tetragonal AgI [P4/nmm]; r2SCAN+rVV10; E_form: -0.3 eV/atom [measured: AgI (phase not stated): formation enthalpy -61.84 kJ/mol (298 K)]
Mg2I3 [P-31m]; r2SCAN+rVV10; E_form: -0.8 eV/atom
Si2O3Cl2 [P321, trigonal]; optB86b-vdW; E_form: -2.3 eV/atom
BaSiN2 [Cmce, orthorhombic]; r2SCAN; E_form: -1.4 eV/atom
V2ThCdO8 [I-4m2, tetragonal]; r2SCAN+rVV10; E_form: -2.8 eV/atom
SnPt2Pa [Fm-3m, cubic]; r2SCAN; E_form: -0.8 eV/atom
TiLa2TeS4 [Pnma, orthorhombic]; r2SCAN+rVV10; E_form: -2.0 eV/atom
HfRb2I6 [P-3, trigonal]; rev-vdW-DF2; E_form: -1.2 eV/atom